Simulation summary

- AlN (aluminum nitride), scandium replacing aluminum neighboring a vacancy on the aluminum sublattice, charge -2, spin 1/2, about C1 symmetry, nucleus: N with 3 Al at 1.87 to 1.89 Å, with the most spin: hybrid DFT (HSE06) a_iso(¹⁴N) 29.8 MHz, axial part b of the ¹⁴N hyperfine interaction (A∥ = a_iso + 2b) 37.6 MHz, e²Qq/h (¹⁴N) 5.48 MHz, nuclear quadrupole coupling asymmetry η 0.04, ∫(ρ↑ − ρ↓) dV over the atom's Voronoi cell 0.830 electrons, s-orbital spin population in the atom's PAW sphere 0.021 electrons